First-principles data

* Na2TlAs (space group P21/m), (010)-oriented surface, 4.5 Å thick: optPBE-vdW computed band gap 0.51 eV
* Zr6CO2, film with its surfaces parallel to the (10-10) planes, thickness ≈ 15 Å, indices referred to the ordered cell, N substituted for the outermost O: HSEsol computed band gap 0.00 eV
* MgGaVS3Se (space group Cm): hybrid DFT (HSE06) computed band gap 2.12 eV
* AgCd2AlSe4 (space group I-42m), (100)-oriented surface, 9.0 Å thick: hybrid DFT (HSE06) computed band gap 1.91 eV